## TiNbCoAl5 (P4/mmm)
PET-OMat-S (machine-learned potential) results
shear modulus (Hill average): 62.60 GPa
Young's modulus (Hill average): 158.3 GPa
elastic constant C11: 164.5 GPa
elastic constant C12: 115.5 GPa
elastic constant C13: 62.04 GPa
elastic constant C33: 202.1 GPa